First-principles data

* Ir4CuB3 in Pmmm: r2SCAN meta-GGA magnetic moment 0.00 μB/atom
* orthorhombic Nd2S3 in Pnma: an optimally tuned hybrid (PBE-based) (remark: 4f levels left out) calculated excess of the least direct gap over the band gap, by the optimally tuned hybrid 0.00 eV, tuned share of exact exchange at short range 29.1 %, spread of the Wannier function that it's tuned on 2.62 Å²
* monoclinic Al2Se2Te in Cc: r2SCAN meta-GGA shear modulus 20 GPa, Young's modulus 49 GPa
* SrTi2O5 in Pnma, (110) surface: r2SCAN meta-GGA surface energy 0.95 J/m2